Task: estimate the DFT (r2SCAN) result for a Zn atom (bonded to 4 O; 3.63 Å from the defect) at an O vacancy holding one H (charge -1; as H on metal; the missing O was bonded to 1 In, 1 Ga and 2 Zn; nearest metals Ga at 1.9 Å, In at 2.2 Å, Zn at 2.2 Å, Zn at 2.7 Å and Zn at 3.6 Å) in a-InGaZnO₄ (cooling rate 270 K/ps) (remark: not checked against measurements; a learned potential made the glass; it may ionize in a larger cell; metals trap two of the electrons, and in HSE06 such forms are almost never as stable as charge +1; without the cell's charged background, about 0.2 eV higher per unit of positive charge; with the core hole its sign may differ).
Answer: initial-state Zn 1s binding-energy shift (relative to its element's mean in the defect-free film) -0.63 eV and initial-state Zn 1s binding-energy shift (relative to the same atom without the defect) -0.30 eV